Calculations on Au on Si's site near the interface of pseudomorphic Si0.75Ge0.25 on Si(001) (2.0 Å into Si from interface 1, 4-fold Si-coordinated site) with HISS (remark: one site in one model) yield a transition level above valence band of Si0.75Ge0.25 (+1/0) of 0.09 eV, a transition level above valence band of Si0.75Ge0.25 (0/-1) of 0.50 eV and a transition level above valence band of Si0.75Ge0.25 (-1/-2) of 1.07 eV. With hybrid DFT (HSE06), we obtain for an O vacancy close to the SiO2/Si0.75Ge0.25(001) interface, with unstrained Si0.75Ge0.25 (2-coordinated site (all Si) in amorphous SiO2, 3.1 Å away from interface 1) (remark: one site in one model; one charge is only metastable; this method missed its lab check) a transition level above valence band of Si0.75Ge0.25 (+1/0) of -2.41 eV, a transition level below conduction band of Si0.75Ge0.25 (+1/0) of 3.41 eV, a transition level above valence band of amorphous SiO2 (+1/0) of 1.71 eV and a transition level below conduction band of amorphous SiO2 (+1/0) of 5.76 eV.